Compound; Symmetry; System; Theory; Result
CsHS; P21/m; -; DFT (r2SCAN); volume 31.1 Å³/atom
Fe₆Ge₆Mn; No. 191; uniaxial strain ∥ [112̄0]: +1%; SevenNet-l3i5 (machine-learned potential); "strain-induced change in total energy 0.644 meV/atom; tension-positive uniaxial stress 1.505 GPa"